I6InNa2Y (space group R3), Mn incorporated on the Na sublattice (site 2 of 2), 1 in 6
functional: DD-RSH-CAM
calculated maximum gap around the Fermi energy: 2.090 eV
calculated energy gap between occupied and unoccupied states: 1.717 eV
total spin moment m_s of the cell: 4 μB
maximum local spin moment: 4.571 μB

Ba3PoSe2 (11-20) (space group P-3m1), 9.5 Å film
functional: DFT (PBEsol)
surface energy per unit area: 0.56 J m-2

2H-NbSe2 (space group P63/mmc), Te incorporated on the Se sublattice, 1 in 16
functional: SevenNet-l3i5 (machine-learned potential)
remark: doubtful: it includes the strain energy of another functional's geometry
substitution energy E_sub: 0.63 eV

MgNb2Rh3 (110) (space group P4/mmm), 8.2 Å film
functional: HSE06 hybrid DFT
work function φ: 4.41 eV

BaMn2PAs (space group I4mm), Ga substituting for Mn, 1 in 10
functional: r2SCAN+rVV10
spin polarization near E_F: -30.25 %
total spin moment m_s of the cell: 40.7 μB
maximum local spin moment: 4.161 μB

orthorhombic CuO2Sr, Mo incorporated on the Cu sublattice, 1 in 8
functional: BEEF-vdW
remark: doubtful: it includes the strain energy of another functional's geometry
substitution energy E_sub: -0.89 eV

Sb3Sn (space group R-3m), Pb incorporated on the Sb sublattice, 1 in 24
functional: r2SCAN meta-GGA
density of states within about 0.4 eV of the Fermi energy: 0.345 states/eV per atom

Au2Ni4Sn7, thin (001)-oriented layer, about 8 Å thick (on the ordered crystal's own axes)
functional: DFT (PBEsol)
calculated band gap: 0.00 eV

BiPt2Sn (100) (space group Pmmn), 8.4 Å film
functional: MS-PBEl
remark: doubtful
density of states within about 0.2 eV of the Fermi energy: 0.559 states/eV per atom

AgAl3Ga2 (010) (space group C2/m), 4.3 Å film
functional: DFT (PBEsol)
work function φ: 4.46 eV

O8SeTe3 (space group C2)
functional: DFT (PBEsol)
polycrystalline shear modulus in the Voigt-Reuss-Hill approximation: 24.15 GPa
VRH-averaged elastic modulus E: 60.17 GPa
highest Gamma-point phonon wavenumber of the calculated cell: 771.6 cm-1
ν_VRH: 0.245
v_L (polycrystal): 3.533 km/s
polycrystalline shear wave velocity: 2.052 km/s

RhSnTe (space group P21/c)
functional: r2SCAN+rVV10
V/N: 22.3 Å^3/atom